First-principles data

At the r2SCAN level, an O atom (bonded to 1 Ga and 2 Zn; 3.46 Å from the defect) at an O vacancy (charge 0; the missing O was bonded to 2 In and 1 Zn; nearest metals Zn at 1.6 Å, In at 1.9 Å, In at 2.5 Å, Ga at 3.0 Å and Ga at 3.5 Å) in a-InGaZnO4 (low density, 4.75 g/cc) (remark: such values missed their lab check; a learned potential made the glass) shows a ¹⁷O quadrupole coupling constant (C_Q) of 4.85 MHz and an EFG asymmetry parameter η of 0.55.